Simulation summary

According to r²SCAN+D3(BJ), monoclinic Pt4SSe4Te3 (Pm, #6) (+1.2% [010]/[001] shear strain) (remark: doubtful) has a density of states N(E) averaged over approximately EF ± 0.4 eV of 0.256 states/eV per atom. At the optB88-vdW level, monoclinic InSb3Se3Te3 (Cm, #8) (in the BiSb3Se3Te3 lattice) shows a calculated bandgap energy of 0.3 eV.